Calculated properties

r²SCAN run on ruthenium metal (space group P6₃/mmc, no. 194), interstitial O atom at a coherent twin interface on the (101̄1) plane (remark: not checked against measurements) finished: minimum segregation energy over the fault sites (E_seg < 0 when bound) = -0.812 eV
rev-vdW-DF2 run on bond cleavage in adsorbed SiBr₂Cl₂ yielding SiBrCl₂* + Br* on the Mo/Si termination of tetragonal MoSi₂(110) (remark: this method missed its lab check; the saddle has no imaginary mode on a rigid slab; the barrier may be too low, as DFT didn't follow the whole path) finished: forward activation barrier from the adsorbed reactant = 0.28 eV, transition-state energy referenced to the vapour-phase reactant = -1.99 eV
r²SCAN run on a-InGaZnO (In:Ga:Zn = 3:1:1), In atom (bonded to 6 O; 3.54 Å from the defect) (the higher in coupling of 2 such) at an O vacancy with one H 2.1 Å away (charge -1; as H on metal; the missing O was bonded to 1 In and 3 Zn; the metals nearest to the vacant site are Zn at 1.6 Å, Zn at 1.9 Å, In at 2.0 Å, Zn at 2.7 Å and Zn at 3.3 Å) (remark: such values missed their lab check, which had only other elements; a learned potential made the glass; it may ionize in a larger cell; metals trap two of the electrons, and in HSE06 such forms are almost never as stable as charge +1) finished: indium-115 quadrupolar coupling C_Q = 217 MHz, electric-field-gradient (EFG) asymmetry η = 0.42
DD-PBE0 on HSE06 geometries run on alpha-Al2O3 (space group R-3c), F on O's site next to Zr on Al's site, charge -1, spin 1/2, about C1 symmetry, nucleus: Al with 5 O at 1.89 to 2.05 Å, 3.06 Å from the atom with the most spin (remark: the isotropic part lacks core polarization) finished: isotropic hyperfine parameter a for ²⁷Al = -39.5 MHz, axial part b of the aluminum-27 hyperfine interaction (A∥ = A_iso + 2b) = 2.77 MHz
r²SCAN run on amorphous In-Ga-O with In:Ga = 3:1, H atom (neighbours In at 1.92 Å (which has 5 O), In at 2.07 Å (6 O); nearest O at 2.55 and 2.62 Å) at an O vacancy holding two H (charge +2; as one H on metal and a hydroxyl; the missing O was bonded to 3 In and 1 Ga; nearest metals In at 2.1 Å, Ga at 2.2 Å, In at 2.2 Å, In at 2.5 Å and In at 3.4 Å) (remark: such values missed their lab check, which had only other elements; a learned potential made the glass) finished: ²H QCC (C_Q) = 0.031 MHz, electric-field-gradient (EFG) asymmetry η = 0.70
RPBE//rev-vdW-DF2 run on (CH₃)₂NNH₂ on Pt(111) (remark: the same calculation in rev-vdW-DF2 missed its lab check) finished: energy of adsorption (negative = exothermic) = -0.61 eV, formation energy referenced to gas-phase CH₄, NH₃ and H₂ = 3.30 eV
DD-r2SCAN run on m-zirconium oxide, Zn_Zr, total magnetic moment 2 μB for q = +2 and 1 μB for q = +1 (remark: the same atoms are lower as another defect; one charge is never the lowest (negative U); the host also self-traps holes; from an extrapolated curve; such barriers missed their lab check, and real ones can be far lower) finished: classical thermal barrier for hole capture from the 1D configuration-coordinate model, starting charge state +1 = 0.01 eV, Marcus barrier for hole capture in charge state +1 = 0.01 eV
r2SCAN+rVV10//rev-vdW-DF2 run on reaction CO* → C* + O* on Si-terminated TaSi2(10-12) precovered with 5.9 O per nm², A = 1.53 nm² (remark: not checked against measurements; the surface itself rearranges) finished: energy of reaction with all species adsorbed separately = -1.88 eV
r2SCAN+rVV10 run on Si(100)-(2×1), with one H on each dimer atom, band of the skeletal bend at Si bonded to C, two O and Si (the 2nd highest in wavenumber of 3 such; one mode per cell) at the reacting site after the step Si-H* + SiPh(OMe)3 → Si-SiPh(OMe)2* + MeOH, 1.2 nm² cell (remark: not checked against measurements; the product may have lower forms) finished: IR intensity per cell from the dynamic dipole normal to the surface = 2.2 km/mol
HISS run on 2H-aluminum nitride, Ti_Al–Hᵢ center, spin state with total moment 0 μB for defect charge +2 and 1 μB for defect charge +1, metastable form of the defect at charge +1 (remark: one charge is never the lowest (negative U); the pair isn't bound at some charges) finished: mass-weighted structural difference ΔQ = (Σ mi ΔR_i²)^½ between charge states +2 and +1 = 1.13 amu^½ Å, largest atomic displacement between the +2 and +1 charge states = 0.11 angstrom
PBEsol run on TiO₂:B (anatase, 3 B_Ti and 1 B_int in 12 formula units), most stable ordering identified (P1), optimized at zero stress, undistorted anatase axes labeled so that a ≤ b, single-domain state at 0 K and fixed strain (remark: the same calculation in r2SCAN+rVV10 missed its lab check) finished: average static dielectric constant = 23.3, static relative permittivity along the a axis = 26.0, static permittivity in the b direction = 26.9, c-axis static dielectric constant = 16.9
r²SCAN run on periclase (magnesia), Sc_Mg–Vac_Mg center, net charge -1 e (remark: such values missed their lab check) finished: O 1s core-electron binding energy shift ΔCEBE referenced to defect-free bulk (initial-state model, mean of 2 atoms at a distance of 1.6 Å from the defect centre) = -0.46 eV, O 1s core-electron binding energy shift ΔCEBE referenced to defect-free bulk (initial-state model, mean of 2 atoms at a distance of 2.6 Å from the defect centre) = 0.19 eV, O 1s core-electron binding energy shift ΔCEBE referenced to defect-free bulk (initial-state model, mean of 2 atoms at a distance of 2.7 Å from the defect centre) = -1.16 eV, initial-state ΔEB(O 1s) w.r.t. perfect crystal (avg. of 2 atoms at r = 3.4 Å from defect center, lower-valued of 2 site types at this r) = -1.23 eV, average initial-state O 1s core-level shift (CLS, binding-energy scale) from pristine bulk for 2 atoms in the shell 3.4 Å from the defect center, higher in value of the shell's 2 environments = 0.03 eV
DD-PBE0 on HSE06 geometries run on zinc-blende indium(III) phosphide, Mg_In–P_In center, charge 0, spin 1/2, about C1 symmetry, nucleus: P with 1 P at 2.27 Å and 3 In at 2.61 to 2.65 Å, 4.05 Å from the atom with the most spin (remark: the isotropic part lacks core polarization) finished: ³¹P Fermi contact hyperfine constant = 118 MHz, ³¹P anisotropic hyperfine coupling constant b (A∥ = a + 2b) = 20.7 MHz
binary-encounter-Bethe (BEB) theory on Hartree-Fock orbitals with an ωB97M-V threshold run on gaseous Me-amd, name: the neutral radical of the N,N'-dimethylacetamidinato ligand (remark: not checked against measurements) finished: total electron impact ionisation cross-section at 10 eV = 0.134 Å², total electron impact ionisation cross-section at 12 eV = 0.526 Å², total electron impact ionisation cross-section at 15 eV = 1.49 Å²
r2SCAN ΔSCF on r2SCAN+rVV10 geometries run on Si0.5Ge0.5(100)-(2×1), with one Cl on each dimer atom, In atom (in CH3In; bonded to C, and to Cl and Si of the surface) of reacted InMe3 (split into CH3ClIn (with Cl from the slab, on Si) and C2H6 (with no bond to the surface)), coverage 0.82 per nm² (remark: not checked against measurements; one random arrangement of the alloy; other products may be lower) finished: In 3d5/2 core-level shift vs. In bonded to 3 C in gas-phase TMIn = -0.23 eV, In 3d5/2 initial-state shift vs. In bonded to 3 C in gas-phase InMe3 = 1.79 eV, indium 3d5/2 core-level shift, final-state component, relative to In bonded to 3 C in gaseous trimethylindium (TMIn) = -2.02 eV
HSE06 run on magnesium aluminum oxide spinel, Ag_Mg, chemical potentials referenced to the elemental phases (remark: not checked against measurements) finished: formation energy (EF = Eg/2) = 6.66 eV, q minimizing the formation energy E_f(q) at EF = Eg/2 above the VBM = -1 e, defect formation energy of the +2 charge state for EF at the valence band edge = 5.99 eV, defect formation energy of the +1 charge state for EF at the valence band edge = 6.40 eV, defect formation energy of the 0 charge state for EF at the valence band edge = 7.67 eV, defect formation energy of the -1 charge state for EF at the valence band edge = 10.25 eV
HSE06 run on cubic yttrium(III) oxide, Hf_Y–N_O center, charge +1, spin 1/2, on the Y site with 6 O at a mean 2.28 Å, about C1 symmetry, nucleus: Hf with 5 O at 2.10 to 2.18 Å and 1 N at 2.14 Å, part of the defect, 2.14 Å from the atom with the most spin (remark: the isotropic part lacks core polarization) finished: ¹⁷⁷Hf HFC principal value Aii (lowest in magnitude) = -30.0 MHz, intermediate-magnitude principal value of the ¹⁷⁷Hf hyperfine tensor = -30.1 MHz, hafnium-177 hyperfine interaction tensor eigenvalue farthest from zero = -31.8 MHz
HSE06 run on wurtzite GaN (space group P63mc), Sr on Ga's site, charge 0, spin 1/2, about Cs symmetry, nucleus: Sr with 5 N at 2.31 to 3.05 Å, part of the defect, 2.32 Å from the atom with the most spin (remark: the isotropic part lacks core polarization) finished: principal HFCC A(⁸⁷Sr), smallest in magnitude = 4.07 MHz, ⁸⁷Sr hyperfine principal value A2 (ordered by magnitude) = 4.14 MHz, strontium-87 hyperfine tensor eigenvalue with the largest absolute value = -35.7 MHz
PBEsol run on Y_1 on Ti(0001) (remark: the program warned about an electronic state) finished: closest Ti separation at the energetically most favourable adsorption site = 2.59 angstrom, zad − z_top(clean) at the lowest-energy site = 2.20 angstrom, abs(μ_spin) on the adatom (Hirshfeld, lowest site) = 0.02 μB
r²SCAN run on amorphous In-Ga-O with In:Ga = 1:2, In atom (neighbours O at 2.07, 2.08, 2.09, 2.10 and 2.59 Å; nearest metal Ga at 3.14 Å; 2.73 Å from the defect) at interstitial H (charge +1; as a hydroxyl; nearest metals Ga at 2.3 Å, Ga at 2.7 Å, In at 2.7 Å, Ga at 2.8 Å and Ga at 2.9 Å) (remark: not checked against measurements; a learned potential made the glass; includes a lasting rearrangement of the glass; without the cell's charged background, about 0.2 eV higher per unit of positive charge; with the core hole its sign may differ) finished: initial-state In 1s binding energy relative to the average for indium in the defect-free film = 0.29 eV, defect-induced initial-state shift in the In 1s binding energy of the same atom = 0.29 eV
r2SCAN+rVV10 on rescaled r2SCAN geometries run on zirconium diboride (space group P6/mmm, no. 191), V_B–C complex (remark: not checked against measurements) finished: log₁₀ cv for 50% C trapping at 100 °C (cv in vacancies per host atom) = -82.3, log₁₀ cv for 50% C trapping at 400 °C (cv in vacancies per host atom) = -45.7, log₁₀ cv for 50% C trapping at 800 °C (cv in vacancies per host atom) = -28.8
r²SCAN run on rhodium silicide (space group Pnma, no. 62), W_Rh (remark: not checked against measurements) finished: solution energy of W relative to bulk W and bulk Rh = 2.55 eV
LAK on r2SCAN geometries run on a-InGaZnO (In:Ga:Zn = 1:3:6), O atom (neighbours Ga at 1.85 Å (which has 3 O), Zn at 1.96 Å (4 O), In at 2.14 Å (5 O); 3.1 Å from the defect) at an O vacancy holding one H (charge 0; as H on metal; the missing O was bonded to 1 Ga and 3 Zn; nearest metals Zn at 1.6 Å, Ga at 1.8 Å, Zn at 2.2 Å, Zn at 2.7 Å and Zn at 3.5 Å) (remark: a learned potential made the glass; this form is never the stable one in HSE06) finished: l = 0 component of the spin population in the atom's PAW augmentation sphere = 0.008 electrons, atomic p spin population (PAW sphere) = 0.075 electrons
RPBE ΔSCF on r2SCAN+rVV10 geometries run on pristine Co(0001), surface Co atom (bonded to 9 Co, and to W of the adsorbate; level with the adsorbate-free surface's top heavy atom) beside the adsorbed product of the step WF5* → WF4* + F* (earlier: WF6 dissociates at its bond to F), 1.19 nm⁻² coverage (remark: its lab check passed, but had no case like this; the product may have lower forms; about the mean of a spin-split line) finished: ΔBE(Co 2p3/2) vs. the substrate peak = 0.43 eV